Relaxed structures from a DFT study of an adlayer of dmbd on Al/Ru-terminated RuAl(110)

They can include metastable forms and reference structures, such as a clean host or a free molecule. Learned potentials proposed many of the starting structures, and made any amorphous part.

A slab (Al32C18H30Ru32), relaxed in rev-vdW-DF2 with the first 32 atoms held:
112
Lattice="10.3674 0 0 -3.4558 9.7744 0 0 0 25" pbc="T T F"
Ru 0.864 1.222 6
Al 3.456 1.222 6
Ru 6.048 1.222 6
Al 8.639 1.222 6
Al 0 3.665 6
Ru 2.592 3.665 6
Al 5.184 3.665 6
Ru 7.776 3.665 6
Ru -0.864 6.109 6
Al 1.728 6.109 6
Ru 4.32 6.109 6
Al 6.912 6.109 6
Al -1.728 8.553 6
Ru 0.864 8.553 6
Al 3.456 8.553 6
Ru 6.048 8.553 6
Al 0 0 8.116
Ru 2.592 0 8.116
Al 5.184 0 8.116
Ru 7.776 0 8.116
Ru -0.864 2.444 8.116
Al 1.728 2.444 8.116
Ru 4.32 2.444 8.116
Al 6.912 2.444 8.116
Al -1.728 4.887 8.116
Ru 0.864 4.887 8.116
Al 3.456 4.887 8.116
Ru 6.048 4.887 8.116
Ru -2.592 7.331 8.116
Al 0 7.331 8.116
Ru 2.592 7.331 8.116
Al 5.184 7.331 8.116
Ru 0.845 1.215 10.19
Al 3.445 1.207 10.235
Ru 6.04 1.222 10.218
Al 8.63 1.213 10.239
Ru 2.588 3.661 10.206
Al 5.169 3.674 10.232
Ru 7.771 3.677 10.174
Ru -0.848 6.09 10.232
Al 1.729 6.103 10.232
Ru 4.321 6.14 10.173
Ru 0.875 8.55 10.197
Ru 6.047 8.543 10.25
Al 3.474 8.589 10.25
Al 0.02 3.679 10.27
Al 6.924 6.117 10.269
Al -1.727 8.534 10.255
Al 5.136 0.059 12.243
Al 1.733 2.411 12.238
Al 6.897 2.471 12.18
Al 8.61 4.858 12.243
Al 3.384 4.962 12.187
Al 0.017 7.278 12.213
Ru 2.56 0.009 12.338
Ru 9.501 2.402 12.34
Ru 5.957 4.835 12.331
Ru 2.644 7.383 12.275
Al 5.199 7.356 12.33
Al 6.911 9.737 12.274
Ru 4.303 2.517 12.476
Ru 7.78 7.263 12.563
Ru 0.94 4.897 12.692
Ru 7.709 0.069 12.86
C 8.15 1.921 14.097
H 9.022 2.678 14.163
C 4.954 3.686 14.165
H 5.186 4.814 14.156
H -0.313 9.57 14.178
C 0.198 6.657 14.26
C -1.106 7.455 14.293
C 3.57 3.284 14.402
C 6.154 0.082 14.488
H 7.264 2.48 14.455
H 1.044 2.703 14.526
C 2.452 4.339 14.456
C 6.826 7.454 14.542
H 5.755 1.096 14.583
C 1.119 3.795 14.555
C -2.312 6.716 14.624
H 1.035 7.296 14.579
H 1.929 9.11 14.715
H 5.671 3.195 14.838
H 5.927 6.901 14.833
H 6.787 8.498 14.835
C -0.932 8.859 14.831
C 8.456 0.747 14.918
H -1.589 4.654 14.884
H 3.522 6.192 14.882
H 0.119 5.837 14.97
H -1.875 9.336 15.097
C 3.964 9.589 15.131
H 0.217 1.033 15.197
H 0.45 4.177 15.338
C 8.093 5.385 15.336
H 7.093 4.934 15.376
C 2.864 5.469 15.389
H 2.512 1.681 15.466
C 3.406 2.307 15.567
H 4.27 1.637 15.665
H -0.3 8.839 15.744
C 9.685 0.808 15.786
H 2.009 6.016 15.801
H 3.204 7.849 16.144
H 3.429 5.053 16.243
H 4.978 7.983 16.246
C 4.04 8.55 16.216
H -1.937 5.553 16.379
H 6.402 9.673 16.374
H 9.557 1.644 16.499
H 3.31 2.865 16.52
H 3.943 9.072 17.186

A slab (Al32C18H30Ru32), relaxed in rev-vdW-DF2 with the first 32 atoms held:
112
Lattice="10.3674 0 0 -3.4558 9.7744 0 0 0 25" pbc="T T F"
Ru 0.864 1.222 6
Al 3.456 1.222 6
Ru 6.048 1.222 6
Al 8.639 1.222 6
Al 0 3.665 6
Ru 2.592 3.665 6
Al 5.184 3.665 6
Ru 7.776 3.665 6
Ru -0.864 6.109 6
Al 1.728 6.109 6
Ru 4.32 6.109 6
Al 6.912 6.109 6
Al -1.728 8.553 6
Ru 0.864 8.553 6
Al 3.456 8.553 6
Ru 6.048 8.553 6
Al 0 0 8.116
Ru 2.592 0 8.116
Al 5.184 0 8.116
Ru 7.776 0 8.116
Ru -0.864 2.444 8.116
Al 1.728 2.444 8.116
Ru 4.32 2.444 8.116
Al 6.912 2.444 8.116
Al -1.728 4.887 8.116
Ru 0.864 4.887 8.116
Al 3.456 4.887 8.116
Ru 6.048 4.887 8.116
Ru -2.592 7.331 8.116
Al 0 7.331 8.116
Ru 2.592 7.331 8.116
Al 5.184 7.331 8.116
Ru 0.845 1.204 10.194
Ru 6.012 1.226 10.217
Al 8.596 1.18 10.235
Al -0.006 3.637 10.226
Ru 7.782 3.628 10.197
Ru 2.585 3.68 10.205
Ru -0.83 6.109 10.205
Al 1.762 6.144 10.213
Ru 4.357 6.111 10.192
Ru 6.063 8.547 10.227
Ru 0.864 8.562 10.204
Al 3.459 8.569 10.243
Al 3.42 1.224 10.255
Al 5.183 3.686 10.257
Al 6.949 6.087 10.278
Al -1.701 8.556 10.271
Al -1.665 4.8 12.174
Ru 0.907 4.918 12.248
Al 5.257 7.312 12.198
Al -3.365 9.647 12.236
Al 5.106 0.049 12.252
Ru 9.429 2.317 12.33
Al 1.641 2.454 12.264
Al 6.773 2.481 12.271
Al 3.548 4.945 12.254
Al 0.001 7.42 12.319
Ru 4.233 2.498 12.413
Ru 2.589 7.376 12.358
Ru 2.571 0.104 12.525
Ru 6.152 4.943 12.523
Ru -2.521 7.251 12.488
Ru 7.669 0.041 12.672
C 9.253 0.648 14.027
C 4.081 8.013 13.983
H 9.727 1.685 14.171
H 3.255 7.2 14.154
H 5.034 7.506 14.25
C 7.302 4.236 14.262
H 8.404 4.158 14.286
H -0.91 5.583 14.333
C -1.383 6.578 14.273
H 6.591 9.687 14.272
C 4.729 2.383 14.504
C 3.31 2.498 14.474
H 1.72 4.033 14.593
C 7.581 6.698 14.621
C -0.313 9.761 14.619
C 2.501 1.259 14.658
H 6.916 3.339 14.736
C 6.718 5.489 14.665
H 0.768 9.729 14.716
H 5.192 1.445 14.81
H 3.37 4.64 14.799
H -0.712 7.293 14.759
C 8.073 0.526 14.896
H 5.251 3.253 14.861
C 3.793 9.16 14.859
C 2.714 3.79 15.024
H -0.775 8.976 15.216
H 0.724 2.302 15.446
H -2.49 8.643 15.457
H 1.981 8.222 15.575
C 1.378 1.448 15.663
C 7.277 7.758 15.657
H 6.223 8.064 15.713
H 0.757 0.566 15.811
H 8.518 2.425 15.839
C 5.715 5.474 15.812
H 4.951 6.263 15.763
H 5.187 4.524 15.908
C 2.738 8.94 15.917
C 7.907 1.532 16.011
H 2.597 3.743 16.124
H 6.872 1.84 16.203
H 5.693 0.075 16.268
H 1.861 1.659 16.637
H 7.556 7.394 16.665
H 6.261 5.623 16.762
H 3.244 8.491 16.794
H 8.277 1.056 16.939

A slab (Al32C18H30Ru32), relaxed in rev-vdW-DF2 with the first 32 atoms held:
112
Lattice="10.3674 0 0 -3.4558 9.7744 0 0 0 25" pbc="T T F"
Ru 0.864 1.222 6
Al 3.456 1.222 6
Ru 6.048 1.222 6
Al 8.639 1.222 6
Al 0 3.665 6
Ru 2.592 3.665 6
Al 5.184 3.665 6
Ru 7.776 3.665 6
Ru -0.864 6.109 6
Al 1.728 6.109 6
Ru 4.32 6.109 6
Al 6.912 6.109 6
Al -1.728 8.553 6
Ru 0.864 8.553 6
Al 3.456 8.553 6
Ru 6.048 8.553 6
Al 0 0 8.116
Ru 2.592 0 8.116
Al 5.184 0 8.116
Ru 7.776 0 8.116
Ru -0.864 2.444 8.116
Al 1.728 2.444 8.116
Ru 4.32 2.444 8.116
Al 6.912 2.444 8.116
Al -1.728 4.887 8.116
Ru 0.864 4.887 8.116
Al 3.456 4.887 8.116
Ru 6.048 4.887 8.116
Ru -2.592 7.331 8.116
Al 0 7.331 8.116
Ru 2.592 7.331 8.116
Al 5.184 7.331 8.116
Ru 0.853 1.227 10.223
Al 3.427 1.216 10.224
Ru 6.04 1.216 10.172
Al 8.624 1.184 10.22
Al 0.036 3.698 10.231
Ru 2.64 3.675 10.179
Al 5.233 3.656 10.237
Ru 7.789 3.657 10.25
Ru -0.855 6.124 10.184
Al 1.729 6.124 10.247
Ru 4.315 6.112 10.233
Al 6.938 6.076 10.23
Ru 6.061 8.521 10.178
Al 3.446 8.551 10.238
Al -1.734 8.57 10.256
Ru 0.843 8.564 10.258
Al 5.181 0.017 12.221
Al 1.666 2.538 12.215
Al 3.605 4.835 12.226
Al -1.589 4.892 12.234
Al 5.22 7.255 12.195
Al 6.88 2.336 12.252
Ru 4.261 2.417 12.338
Ru 9.492 2.411 12.276
Ru 7.707 7.288 12.35
Al -0.054 7.37 12.277
Al 6.865 9.73 12.26
Ru 0.934 4.986 12.376
Ru 4.285 9.709 12.374
Ru 2.575 7.347 12.658
Ru 2.518 0.044 12.788
Ru 6.244 4.722 12.938
C 4.128 8.109 14.017
C 2.51 5.656 14.061
C 3.827 1.244 14.172
H 4.193 2.35 14.188
H 1.653 4.889 14.187
H 4.601 9.171 14.182
H 3.445 5.118 14.349
C 7.514 5.931 14.31
H 7.614 7.057 14.319
H 4.936 7.402 14.278
C 7.131 3.271 14.447
H 6.946 2.192 14.561
H 8.204 3.487 14.58
H -1.902 5.458 14.617
C -0.565 8.544 14.577
H 4.581 0.619 14.664
C 2.484 1.15 14.732
H -0.917 7.533 14.777
H 0.491 8.658 14.804
C 2.965 7.972 14.92
C -1.457 9.607 14.945
H 2.22 3.264 15.045
C 2.213 6.794 14.958
H 0.692 2.363 15.067
C 6.165 4.098 15.134
C 6.353 5.497 15.086
H 10.223 0.135 15.253
C 1.758 2.317 15.341
H 6.553 0.262 15.523
H 0.359 5.914 15.63
C -2.734 9.403 15.709
H 7.411 8.338 15.808
C 2.796 9.067 15.946
H 5.141 2.412 16.036
H 4.169 3.907 16.034
C 1.197 6.5 16.036
H 5.775 7.412 15.979
C 5.189 3.504 16.117
C 5.649 6.336 16.126
H 4.572 6.13 16.198
H 1.824 2.238 16.444
H 1.787 9.159 16.367
H 0.799 7.379 16.554
H 0.843 0.035 16.73
H 1.695 5.862 16.791
H 3.485 8.858 16.787
H 5.542 3.738 17.138
H 6.092 6.091 17.111

A slab (Al32C24H40Ru32), relaxed in rev-vdW-DF2 with the first 32 atoms held:
128
Lattice="10.3674 0 0 -3.4558 9.7744 0 0 0 25" pbc="T T F"
Ru 0.864 1.222 6
Al 3.456 1.222 6
Ru 6.048 1.222 6
Al 8.639 1.222 6
Al 0 3.665 6
Ru 2.592 3.665 6
Al 5.184 3.665 6
Ru 7.776 3.665 6
Ru -0.864 6.109 6
Al 1.728 6.109 6
Ru 4.32 6.109 6
Al 6.912 6.109 6
Al -1.728 8.553 6
Ru 0.864 8.553 6
Al 3.456 8.553 6
Ru 6.048 8.553 6
Al 0 0 8.116
Ru 2.592 0 8.116
Al 5.184 0 8.116
Ru 7.776 0 8.116
Ru -0.864 2.444 8.116
Al 1.728 2.444 8.116
Ru 4.32 2.444 8.116
Al 6.912 2.444 8.116
Al -1.728 4.887 8.116
Ru 0.864 4.887 8.116
Al 3.456 4.887 8.116
Ru 6.048 4.887 8.116
Ru -2.592 7.331 8.116
Al 0 7.331 8.116
Ru 2.592 7.331 8.116
Al 5.184 7.331 8.116
Al 3.457 1.208 10.22
Ru 6.062 1.221 10.171
Al 8.656 1.227 10.249
Al 0.002 3.651 10.221
Ru 2.606 3.665 10.171
Al 5.201 3.67 10.248
Ru -0.85 6.108 10.171
Al 1.745 6.114 10.249
Al 6.913 6.095 10.22
Al 3.458 8.539 10.221
Al -1.711 8.557 10.248
Ru 6.062 8.552 10.171
Ru 0.862 1.22 10.257
Ru 7.774 3.663 10.257
Ru 4.318 6.107 10.257
Ru 0.862 8.551 10.257
Al 1.761 2.442 12.191
Al 6.925 2.396 12.239
Al 3.469 4.84 12.239
Al -1.694 4.885 12.191
Al 0.013 7.284 12.239
Al 5.217 7.329 12.191
Al 6.925 9.727 12.239
Al 1.762 9.773 12.191
Ru 7.703 0.001 12.321
Ru 4.247 2.445 12.321
Ru 0.792 4.888 12.321
Ru 7.703 7.332 12.321
Ru -0.742 2.364 12.788
Ru 6.169 4.808 12.787
Ru 2.713 7.251 12.788
Ru -0.742 9.696 12.787
C 4.152 1.026 14.09
C 0.695 3.469 14.092
C 7.609 5.913 14.09
C 4.151 8.356 14.092
H 4.409 2.159 14.161
H 0.952 4.602 14.163
H 7.865 7.046 14.161
H 4.407 9.489 14.163
H 5.064 0.47 14.371
C -0.133 0.898 14.356
H 0.951 0.936 14.417
H 1.607 2.913 14.373
C 6.778 3.342 14.355
H 7.863 3.379 14.415
H -1.847 5.357 14.371
C 3.322 5.785 14.356
H 4.407 5.823 14.417
H 5.063 7.801 14.373
C -0.134 8.23 14.355
H 0.951 8.267 14.415
H 6.433 2.315 14.536
H 2.978 4.758 14.536
H -0.478 7.203 14.537
H 6.434 9.645 14.536
C 3.049 0.766 15.027
C -0.409 3.209 15.029
C 6.505 5.653 15.027
C 3.047 8.096 15.028
C 9.545 1.881 15.154
C 6.091 4.326 15.154
C 2.633 6.768 15.154
C -0.821 9.214 15.154
H 6.313 0.347 15.798
H 2.861 2.793 15.795
H -0.598 5.234 15.799
H 6.318 7.679 15.795
C 2.627 1.762 16.079
C -0.833 4.203 16.081
C 6.083 6.649 16.079
C 2.623 9.09 16.081
H 8.437 0.387 16.235
H 4.984 2.833 16.238
H 1.525 5.274 16.235
H -1.928 7.722 16.238
C 8.653 1.459 16.286
H 1.558 1.705 16.331
H 7.706 2.015 16.348
C 5.199 3.905 16.287
H 8.466 4.146 16.331
H 4.253 4.462 16.349
C 1.741 6.346 16.286
H 5.014 6.592 16.33
H 0.795 6.902 16.349
C -1.712 8.794 16.288
H 1.554 9.033 16.331
H -2.659 9.35 16.349
H 3.186 1.541 17.011
H -0.275 3.982 17.013
H 6.642 6.428 17.011
H 3.181 8.869 17.013
H 9.186 1.641 17.239
H 5.733 4.09 17.24
H 2.275 6.528 17.239
H -1.178 8.978 17.24

A slab (Al32C24H40Ru32), relaxed in rev-vdW-DF2 with the first 32 atoms held:
128
Lattice="10.3674 0 0 -3.4558 9.7744 0 0 0 25" pbc="T T F"
Ru 0.864 1.222 6
Al 3.456 1.222 6
Ru 6.048 1.222 6
Al 8.639 1.222 6
Al 0 3.665 6
Ru 2.592 3.665 6
Al 5.184 3.665 6
Ru 7.776 3.665 6
Ru -0.864 6.109 6
Al 1.728 6.109 6
Ru 4.32 6.109 6
Al 6.912 6.109 6
Al -1.728 8.553 6
Ru 0.864 8.553 6
Al 3.456 8.553 6
Ru 6.048 8.553 6
Al 0 0 8.116
Ru 2.592 0 8.116
Al 5.184 0 8.116
Ru 7.776 0 8.116
Ru -0.864 2.444 8.116
Al 1.728 2.444 8.116
Ru 4.32 2.444 8.116
Al 6.912 2.444 8.116
Al -1.728 4.887 8.116
Ru 0.864 4.887 8.116
Al 3.456 4.887 8.116
Ru 6.048 4.887 8.116
Ru -2.592 7.331 8.116
Al 0 7.331 8.116
Ru 2.592 7.331 8.116
Al 5.184 7.331 8.116
Ru 0.856 1.23 10.177
Al 3.434 1.164 10.248
Ru 6.048 1.241 10.213
Al 0.035 3.683 10.22
Ru 2.63 3.658 10.248
Ru 7.786 3.661 10.232
Ru -0.875 6.107 10.2
Ru 4.303 6.11 10.212
Al 6.887 6.078 10.219
Ru 0.883 8.509 10.183
Ru 6.051 8.542 10.231
Al -1.713 8.576 10.238
Al 3.479 8.587 10.216
Al 8.636 1.209 10.261
Al 5.215 3.69 10.27
Al 1.717 6.064 10.261
Al 1.703 9.768 12.146
Al 0.024 0.027 12.207
Al 1.755 2.373 12.203
Al -1.687 4.912 12.201
Al -0.008 7.304 12.234
Al 5.16 7.293 12.208
Al 6.938 2.44 12.262
Ru -0.816 2.557 12.341
Al 3.535 4.875 12.287
Ru 7.702 7.291 12.316
Ru 2.598 7.401 12.304
Ru 4.277 2.386 12.358
Ru -0.907 9.689 12.482
Ru 7.859 0.03 12.841
Ru 6.118 4.847 12.931
Ru 0.964 4.94 12.891
H 4.847 1.479 13.99
C 7.705 5.947 14.095
H -2.276 7.043 14.132
C 0.238 8.925 14.138
C 0.464 3.189 14.208
H 2.828 7.502 14.24
C 3.803 8.083 14.177
H -0.461 2.527 14.265
H -1.777 5.333 14.341
H 6.325 8.527 14.346
H 1.276 9.265 14.256
C 6.061 9.587 14.304
H 0.058 0.416 14.438
C 6.838 3.379 14.449
H 7.934 3.378 14.417
C 2.606 4.862 14.44
H 0.221 7.863 14.439
C 4.007 2.059 14.508
H 1.343 2.581 14.486
H 2.874 3.814 14.525
H 4.63 7.411 14.468
H 3.474 5.509 14.61
H 6.48 2.366 14.659
C -0.745 9.726 14.859
H 4.349 2.951 15.008
C 0.303 4.388 15.04
C 6.607 5.729 15.047
C 3.745 9.295 15.005
C 8.393 0.267 15.079
C 1.413 5.257 15.128
C 3.065 1.301 15.207
C 6.208 4.398 15.257
H -1.719 7.932 15.583
H 6.442 7.758 15.873
C -1.542 8.965 15.9
H 8.719 3.955 15.961
H 1.833 8.923 16.012
H 5.797 0.838 16.055
H 9.517 1.84 16.05
C -0.737 4.528 16.13
C 6.212 6.722 16.116
H 2.387 6.907 16.114
C 2.705 9.574 16.068
C 8.602 1.257 16.193
C 1.472 6.312 16.199
H 0.607 6.987 16.234
H -2.513 9.41 16.155
H -1.022 5.572 16.323
H 7.762 1.941 16.363
H 5.148 6.663 16.388
C 2.508 1.874 16.493
C 5.432 4.068 16.516
H 1.429 1.69 16.611
H 2.677 2.955 16.565
H 4.432 4.525 16.567
H 5.327 2.988 16.662
H -0.963 8.912 16.845
H 6.786 6.475 17.031
H 8.736 0.677 17.128
H -0.279 4.146 17.064
H 3.175 9.41 17.056
H 1.513 5.8 17.18
H 2.999 1.395 17.361
H 6 4.461 17.379

A slab (Al32C24H40Ru32), relaxed in rev-vdW-DF2 with the first 32 atoms held:
128
Lattice="10.3674 0 0 -3.4558 9.7744 0 0 0 25" pbc="T T F"
Ru 0.864 1.222 6
Al 3.456 1.222 6
Ru 6.048 1.222 6
Al 8.639 1.222 6
Al 0 3.665 6
Ru 2.592 3.665 6
Al 5.184 3.665 6
Ru 7.776 3.665 6
Ru -0.864 6.109 6
Al 1.728 6.109 6
Ru 4.32 6.109 6
Al 6.912 6.109 6
Al -1.728 8.553 6
Ru 0.864 8.553 6
Al 3.456 8.553 6
Ru 6.048 8.553 6
Al 0 0 8.116
Ru 2.592 0 8.116
Al 5.184 0 8.116
Ru 7.776 0 8.116
Ru -0.864 2.444 8.116
Al 1.728 2.444 8.116
Ru 4.32 2.444 8.116
Al 6.912 2.444 8.116
Al -1.728 4.887 8.116
Ru 0.864 4.887 8.116
Al 3.456 4.887 8.116
Ru 6.048 4.887 8.116
Ru -2.592 7.331 8.116
Al 0 7.331 8.116
Ru 2.592 7.331 8.116
Al 5.184 7.331 8.116
Ru 0.879 1.21 10.234
Al 3.482 1.225 10.247
Ru 6.075 1.24 10.194
Al 0 3.628 10.231
Ru 2.602 3.662 10.197
Ru -0.85 6.08 10.176
Al 1.747 6.125 10.227
Ru 4.335 6.092 10.234
Al 6.9 6.096 10.221
Al -1.715 8.548 10.214
Ru 0.868 8.55 10.185
Ru 6.05 8.56 10.206
Al 8.672 1.244 10.257
Al 5.188 3.665 10.296
Ru 7.762 3.668 10.263
Al 3.444 8.53 10.251
Al 1.771 2.398 12.234
Al -1.7 4.867 12.202
Al -0.019 7.286 12.213
Al 5.104 7.356 12.237
Al 1.77 9.764 12.196
Al 0.003 0.004 12.289
Ru 7.733 0.033 12.335
Al 6.915 2.465 12.302
Ru 0.833 4.866 12.313
Al 3.484 4.893 12.274
Ru 7.7 7.343 12.274
Ru 4.251 2.425 12.426
Ru -0.846 9.714 12.384
Ru 2.523 7.312 12.476
Ru -0.746 2.433 12.859
Ru 6.134 4.903 12.852
H 0.211 9.507 13.934
C 7.772 5.981 13.974
H -2.116 7.061 13.995
H 4.62 9.221 14.047
C 0.772 3.534 14.078
H 1.166 4.644 14.103
H 4.566 1.746 14.161
H -1.758 5.324 14.277
C 3.587 6.793 14.277
C 7.145 0.026 14.448
H 1.644 2.931 14.386
H 4.595 7.194 14.426
C -0.156 1.03 14.493
H 0.932 0.991 14.515
C 6.685 3.555 14.54
C 3.76 2.428 14.632
H 7.772 3.464 14.552
H 3.567 5.755 14.64
C -0.729 9.372 14.599
H 9.798 0.042 14.72
H 6.209 2.612 14.823
H 4.057 3.45 14.844
C 2.505 7.617 14.779
H -0.957 8.33 14.833
H 7.379 0.972 14.918
C 6.67 5.944 14.93
C -0.324 3.381 15.045
C 2.794 9.001 15.139
C 9.616 2.074 15.291
C 6.143 4.694 15.252
H 6.663 8.072 15.274
H 1.505 5.835 15.423
C 2.632 0.457 15.692
C 3.02 1.829 15.662
H -0.499 5.465 15.662
C 1.552 6.891 15.699
H 0.532 7.3 15.69
C 6.434 7.142 15.809
C -0.693 4.458 16.035
H 5.422 7.208 16.23
H 8.629 4.401 16.366
C 2.24 9.535 16.437
H 5.794 0.853 16.498
C 8.797 1.77 16.523
C 5.313 4.548 16.502
H 4.381 5.134 16.498
H 8.598 0.697 16.622
H 7.841 2.314 16.577
H 2.614 3.762 16.557
H 1.188 9.277 16.592
H 5.073 3.501 16.704
H 1.913 6.934 16.746
H 7.137 7.075 16.662
C 2.567 2.697 16.817
H -0.061 4.323 16.935
H -1.461 8.588 16.939
C -1.447 9.687 16.957
H 0.963 0.251 17.079
H 1.53 2.469 17.107
H 2.804 9.097 17.284
H 9.382 2.089 17.407
H 5.912 4.927 17.351
H 3.186 2.548 17.722
H 2.553 0.232 17.86

A slab (Al32C24H40Ru32), relaxed in rev-vdW-DF2 with the first 32 atoms held:
128
Lattice="10.3674 0 0 -3.4558 9.7744 0 0 0 25" pbc="T T F"
Ru 0.864 1.222 6
Al 3.456 1.222 6
Ru 6.048 1.222 6
Al 8.639 1.222 6
Al 0 3.665 6
Ru 2.592 3.665 6
Al 5.184 3.665 6
Ru 7.776 3.665 6
Ru -0.864 6.109 6
Al 1.728 6.109 6
Ru 4.32 6.109 6
Al 6.912 6.109 6
Al -1.728 8.553 6
Ru 0.864 8.553 6
Al 3.456 8.553 6
Ru 6.048 8.553 6
Al 0 0 8.116
Ru 2.592 0 8.116
Al 5.184 0 8.116
Ru 7.776 0 8.116
Ru -0.864 2.444 8.116
Al 1.728 2.444 8.116
Ru 4.32 2.444 8.116
Al 6.912 2.444 8.116
Al -1.728 4.887 8.116
Ru 0.864 4.887 8.116
Al 3.456 4.887 8.116
Ru 6.048 4.887 8.116
Ru -2.592 7.331 8.116
Al 0 7.331 8.116
Ru 2.592 7.331 8.116
Al 5.184 7.331 8.116
Ru 0.852 1.221 10.231
Al 3.45 1.225 10.21
Ru 6.064 1.218 10.184
Al 8.652 1.214 10.242
Al 0.011 3.672 10.232
Ru 2.589 3.68 10.185
Al 5.198 3.658 10.24
Ru 7.79 3.651 10.236
Ru -0.862 6.122 10.175
Ru 4.316 6.106 10.239
Al 6.917 6.087 10.221
Al 3.462 8.539 10.225
Ru 6.076 8.545 10.18
Al 1.734 6.121 10.267
Al -1.717 8.565 10.257
Ru 0.857 8.559 10.264
Al 5.203 0.019 12.205
Al 1.713 2.424 12.213
Al 6.927 2.385 12.226
Al -1.709 4.877 12.173
Al 3.484 4.864 12.233
Al 5.227 7.277 12.174
Al 0.002 0.005 12.283
Ru 4.225 2.457 12.319
Ru 0.813 4.882 12.334
Al 0.023 7.307 12.251
Ru 7.715 7.314 12.337
Ru 4.292 9.743 12.305
Ru -0.755 2.486 12.78
Ru 6.169 4.778 12.81
Ru 2.671 7.298 12.766
Ru -0.868 9.707 12.79
C 4.278 8.212 14.022
C 4.103 1.05 14.053
H 4.43 2.16 14.148
H 4.756 9.239 14.102
H -0.018 5.009 14.222
C 7.555 5.901 14.159
H 7.771 7.031 14.222
C 3.09 5.752 14.337
H 5.093 7.511 14.275
H 4.936 0.421 14.411
C 6.812 3.308 14.367
C -0.089 3.878 14.385
H 4.172 5.604 14.401
C -0.23 8.289 14.404
H 8.216 1.217 14.538
H 6.49 2.27 14.527
H 7.885 3.397 14.527
H 0.957 3.542 14.483
H 8.454 5.353 14.483
H 0.85 8.373 14.486
H 2.562 4.817 14.553
H -0.558 7.267 14.625
C 9.289 1.45 14.686
H 9.758 0.462 14.837
C 2.873 0.866 14.822
C 3.148 8.115 14.946
C 6.409 5.602 15.036
C -1.013 9.314 15.033
C 6.028 4.257 15.118
C 2.56 6.858 15.1
H 2.606 2.948 15.259
H 6.682 0.412 15.594
H 1.214 1.929 15.738
C 2.306 1.97 15.652
C -0.704 3.591 15.732
C 9.369 2.287 15.914
H 6.135 7.601 15.876
H 1.068 5.633 16.002
C 2.899 9.204 15.957
H 4.869 2.718 16.095
C 5.934 6.552 16.11
C -1.991 8.978 16.121
H -2.947 9.508 16.057
C 5.086 3.788 16.193
H 4.138 4.34 16.241
C 1.617 6.55 16.221
H -2.177 7.9 16.158
H 4.867 6.448 16.345
H 1.854 9.276 16.291
H -1.024 5.627 16.442
H 0.906 7.349 16.467
H 2.712 1.892 16.68
C -0.931 4.603 16.828
H 3.508 8.978 16.855
H 6.493 6.31 17.037
H 2.219 6.357 17.132
H -1.536 9.262 17.09
C 8.959 1.702 17.239
H 5.588 3.928 17.169
H 9.125 0.614 17.257
H 7.878 1.855 17.426
H 8.506 4.371 17.373
H -0.117 4.612 17.576
H 9.502 2.145 18.089
